rev-vdW-DF2 run on Ru(CO)5 adsorbed on Ru(0001) precovered with 3.8 CO per nm², 1.59 nm² cell (remark: a ligand is bound by another atom than usual; it may split as it lands) finished: nearest-neighbour distance from adsorbate Ru to surface Ru = 2.70 angstrom, minimum adsorbate–surface C–Ru distance = 1.87 angstrom, minimum adsorbate–surface O–Ru distance = 2.22 angstrom, longest Ru-O bond length in the adsorbate = 2.35 angstrom, longest C-O bond length in the adsorbate = 1.24 angstrom, longest Ru-C bond length in the adsorbate = 2.02 angstrom